We ran rev-vdW-DF2 on the band of the O-H stretch of hydrogen-bonded OH bonded to two Hf (2 modes per cell) at the reacting site before the step O-H* + Si2Cl6 → O-Si(SiCl3)Cl2* + HCl (SiCl3 = trichlorosilyl) on hydroxylated (-111) surface of monoclinic HfO2 with 2.3 terminal OH/nm² and 2.3 bridging OH/nm² (simulation cell of 1.3 nm²) (remark: such values missed their lab check in r2SCAN+rVV10) and found that its intensity-weighted mean harmonic frequency is 2947 1/cm.
When the band of the symmetric Rh-C stretch of CH2 bonded to C and two Rh (mixed with the skeletal bend at CH2 bonded to C and two Rh; skeletal bend at Rh bonded to C and 9 Rh; one mode per cell) at the reacting site before the step Et* + H* → C2H6 (earlier: C2H6 dissociates at a bond to H) on bare Rh(111) (1.0 nm² cell) is calculated with r2SCAN+rVV10, the average length of the stretching bonds is 2.129 angstrom, the longitudinal Cartesian force constant between the bonded atoms is 5.0 eV/Å² and the portion of the band attributable to the stated motion is 54 %.
When an In atom (neighbours O at 2.06, 2.09, 2.15 and 2.19 Å; H at 1.84 Å; nearest metal Zn at 3.15 Å; 1.84 Å from the defect) at an O vacancy holding two H (charge 0; as two H on metals; the missing O was bonded to 2 In and 2 Zn; nearest metals In at 2.1 Å, Zn at 2.3 Å, In at 2.4 Å, Zn at 2.6 Å and Zn at 3.7 Å) in amorphous InGaZnO_x (In/Ga/Zn molar ratio 5/1/3) is calculated with r²SCAN (remark: not checked against measurements; a learned potential made the glass; with the core hole its sign may differ), the initial-state chemical shift of the In 1s binding energy from its mean in the defect-free film is 0.09 eV and the initial-state contribution to the In 1s binding energy shift, referenced to the same atom with no defect present is 0.41 eV.
We ran PBEsol on r2SCAN geometries on substitutional iron on the silicon site in ruthenium monosilicide in Pm-3m (remark: not checked against measurements) and found that its dissolution energy of Fe with elemental bulk Fe and Si as reference states is 1.30 eV.
When substitutional silver on the molybdenum site in 3R-molybdenum disulfide (under the most favourable growth conditions for the dopant, Δμ_Ag = -0.12 eV and Δμ_Mo = -2.82 eV relative to the elemental phases) is calculated with r2SCAN+rVV10 with HSE06 band edges (remark: not checked against measurements), the ΔEf(q = +1) with the Fermi energy at the VBM is 4.27 eV, the ΔEf(q = 0) with the Fermi energy at the VBM is 4.28 eV, the ΔEf(q = -1) with the Fermi energy at the VBM is 4.86 eV and the defect formation energy at mid-gap is 4.15 eV.
We ran B3LYP-D4/C-PCM on the first transition state in the aqueous oxidation of the Si-H bond of SiH(SiH3)2-H (a cluster model of silicon) by H2O2 (2 further explicit waters, etchant at 1 mol/L, multistep oxidation; at this point: Si-O forms) and found that its d(Si–H) for the bond to the leaving group is 1.534 angstrom, its absolute value of the imaginary frequency is 72 1/cm, its Si···O distance for the bond being formed is 2.217 angstrom and its forming bond–leaving group bond angle is 170 degrees.
We ran PBEsol on r2SCAN geometries on an extra W atom in organosilicate glass (SiCOH) with CH2 as a quarter of its bridges (charge +1, mean over cells) (remark: not checked against measurements; the glass is a bond-switching model; an electronic state is unsure; a lower path may be missing; charge or spin leaves the guest in some cells; a saddle is unconfirmed) and found that its effective migration barrier over 10 Å, measured from the lowest site is 4.57 eV.
When the reaction O-WF5* + N2H4 → O-WF4(NHNH2)* + HF (co-reactant's ligand exchange; following O-H* + WF6 → O-WF5* + HF; the grafted W is bonded to one O of the surface) on α-cristobalite SiO2(101) surface with a single-silanol density of 4.9 nm⁻² (surface supercell of 1.63 nm²) is calculated with HSE06-D3(BJ)//r2SCAN+rVV10 (remark: not checked against measurements), the binding energy before reaction (negative if bound) is -0.94 eV, the reaction energy with both reactants and products at infinite separation is 0.37 eV, the energy change from the separated reactants to the separated products, at the energetically preferred site found is -0.33 eV, the product-complex energy relative to the separated reactants (products adsorbed, not yet desorbed) is 0.03 eV and the E_des of the gaseous product is 0.34 eV.
We ran HISS on substitutional platinum on the zirconium site in monoclinic zirconia in P2_1/c (total magnetic moment 1 μB for q = +1 and 0 μB for q = 0) (remark: this method missed its lab check) and found that its (+/0) thermodynamic transition level above the valence band edge is 1.29 eV and its (+/0) thermodynamic transition level below the conduction band edge is 4.85 eV.
We ran rev-vdW-DF2 on the reaction Ni(iPr-dad)2* → Ni(CH3CH(CH3)NCHCHNC(CH3)CH3)(iPr-dad)* + H* on Ni/Si-terminated NiSi(111) precovered with 3.9 Cl per nm² (1.54 nm² cell, iPr-dad: 1,4-diisopropyl-1,4-diazabutadiene) (remark: this method missed its lab check on clean surfaces' barriers; includes a transfer of charge that depends on the cell, and is probably overstated; the layer rearranges into a higher form than its reference, and a lower one may exist; the search may have missed a lower arrangement of the layer) and found that its activation energy (Ea) relative to the adsorbed reactant state is 0.62 eV.
When gaseous ScCl3(NH3) (name: amminetrichloroscandium) is calculated with binary-encounter-Bethe (BEB) theory on G0W0 levels//ωB97X-D3(BJ) (remark: not checked against measurements), the rate coefficient for ionization by electron impact (Maxwell–Boltzmann distribution, k_BT_e = 2 eV) is 3.8e-16 m³/s, the rate coefficient for ionization by electron impact (Maxwell–Boltzmann distribution, k_BT_e = 3 eV) is 3.5e-15 m³/s, the rate coefficient for ionization by electron impact (Maxwell–Boltzmann distribution, k_BT_e = 5 eV) is 2.4e-14 m³/s and the rate coefficient for ionization by electron impact (Maxwell–Boltzmann distribution, k_BT_e = 10 eV) is 1.3e-13 m³/s.
We ran RPBE on rescaled r2SCAN geometries on a free-standing [001] nanowire (d = 1.51 nm) of titanium disilicide in Cmcm (45 atoms per unit cell, composition Ti15Si30) (remark: this method missed its lab check on elements' work functions) and found that its Φ is 4.21 eV.
We ran rev-vdW-DF2 on the transition state for diffusion of H into the Al-terminated γ-TiAl(110) surface (indices of the four-atom cell, 1.5 H atoms/nm², between its most stable site up to 2.15 Å deep and that 2.15 to 5 Å deep) and found that its ν⊥(H) (lower of two modes perpendicular to the path, fixed host) is 1490 1/cm and its frequency ν of the stiffer of the two H vibrations perpendicular to the diffusion path, host held fixed is 1833 1/cm.
We ran r2SCAN+rVV10 on initially bare GaAs(110), after adsorbing 17.7 F per nm² (1.35 nm² cell) (remark: a rebuilt layer, which a real surface needn't reach; from a provisional projection) and found that its initial mean ICOHP of intact Ga–As backbonds, surface Ga later bonded to 1 added F is -4.89 eV and its back-bond strength as mean ICOHP after modification, intact Ga–As bonds of surface Ga bonded to 1 added F is -5.01 eV.
We ran r²SCAN on substitutional W on the Zr site at the coherent (111) twin boundary with the mirror plane on the cation layer in zirconium nitride in Fm-3m (remark: not checked against measurements; the reference site may not be converged) and found that its segregation energy at the site closest to the fault plane (negative = bound) is 0.039 eV, its ΔE_seg (most favorable site near the fault, negative = segregation favored) is -0.051 eV and its Δγ per 1% of sites (dilute random solution estimate) is -4.4 mJ/m².
When the reaction Ti(CH3)(NH2)Cp2* + H* → Ti(NH2)Cp2* + CH4* on N/Ti-terminated TiN(100) is calculated with optB88-vdW//rev-vdW-DF2 (remark: this method puts whole depositions too far uphill), the surface reaction energy ΔE, each adsorbate in its own cell is -1.54 eV.